1. bare alpha-quartz SiO<sub>2</sub> (0001) with bridging-oxygen (siloxane) termination, reaction BCl3 → BCl2* + Cl* (dissociative adsorption), 1.44 nm² supercell: rev-vdW-DF2//r²SCAN+rVV10 (remark: r2SCAN+rVV10 missed its lab check on barriers; may be largely strain) E(TS) − E(adsorbed reactants) 3.39 eV, barrier height measured from the separated reactants 3.08 eV, reverse barrier height 0.40 eV, overall barrier E<sub>b</sub> (biggest climb from any state to a downstream state in the energy diagram) 3.39 eV
2. Si(111), with one H on each top Si atom, etch step (*Si)SiH(OH)2 + HF(g) + H2O(g) → *SiH + H2O(g) + SiHF(OH)2(g) (HF breaking the last Si-Si back bond, with H2O as the proton's relay), 1.15 nm² cell: ωB97M-V//r²SCAN+rVV10 with a CCSD(T) cluster correction (remark: r2SCAN+rVV10 missed its lab check on barriers; a lower path may exist) forward activation barrier starting from the adsorbed reactant 1.99 eV, E<sub>TS</sub> − E<sub>separated</sub> reactants 1.05 eV, reverse barrier from the adsorbed products 2.95 eV